Calculated properties

Within TM, Bi₂Sb₂S₃Te₃ [R3̄m, #166] is found to have a computed band gap of 0.00 eV. Within hybrid DFT (HSE06), In2Al3P5 [I-4m2] (at 2 GPa) is found to have a computed band gap of 2.01 eV. Sc₃Y₂GaN₆ [P3m1, #156] (lattice parameters set to Sc₃In₂GaN₆ values) was studied in HISS, where its computed band gap equals 3.60 eV. Within WC, Sc₂PBi [P6₃/mmc, #194] (at a pressure of 1.5 GPa) is found to have a computed band gap of 0.00 eV. Within DFT (r2SCAN), Ba₂Ag₂S₂Se [C2/m, #12] (-1.5% (001) biaxial strain) is found to have a computed band gap of 1.41 eV. Cu2CrS4 [I-42m] was studied in HSE12, where its computed band gap equals 1.49 eV. TaNb₃Ru₂ [Amm2, #38] was studied in hybrid DFT (HSE06), where its computed band gap equals 0.00 eV. NaBiSe2 [R-3m] was studied in LC-ωPBE, where its computed band gap equals 5.89 eV.